Computed values

Formula & System & Theory & Remark & Result \\
\hline
imidazole adsorbed on amorphous SiO2 with 4.1 OH per nm² & molecular adsorbate, areal density 0.69 nm⁻² & ωB97M-V//r2SCAN+rVV10 & the same calculation in r2SCAN+rVV10 missed its lab check; one small patch, and a learned potential made the glass; the surface is metastable, as it has a lower form & binding energy to the surface (negative if bound) -1.26 eV \\
SiO2 on 4H-SiC(1-100) & O atom (bonded to 2 Si at 1.65 Å with an angle of 116°; 3.9 Å from the defect's centre; 4.2 Å into the amorphous SiO2 from the interface) at a Si dangling bond (backed by three C) with added F (charge 0; 0.5 Å into the amorphous SiO2 from the interface) in a stack & HSE06 ΔSCF & atoms' shifts narrowly missed their lab check; one small model of the interface & O 1s core-level shift (CLS) referenced to the same atom in the defect-free cell -0.09 eV \\
V_O defect in the interface region of Al$_2$O$_3$ on Si(001) & 3.8 Å into the amorphous Al2O3 from interface 2, the lower (001) face of Si against Al2O3, at a site bonded to 3 Al, Fermi level at the VBM of Si, against O2 molecules & DFT-r2SCAN & one site in one model; includes a wider rearrangement of the stack; not converged with the cell's size; an unsure charge correction; a lower structure may be missing; not checked against measurements & E$_{form}$(q = +2) 5.67 eV \\
aqueous reaction H2O + [PH(O)2(OPH(O)2)]²⁻ → [PH(O)2(OH)]⁻ + [PH(O)2(OH)]⁻ & 1 M undissociated species in pure water, implicit solvent only & ωB97M-V/SMD//B3LYP-D4 & checked against only a few measurements; continuum solvation is poor at so high a charge & free energy of reaction ΔG$_r$ (T = 25 °C) -12.5 kJ/mol; ΔE$_{elec}$ of reaction 1.8 kJ/mol \\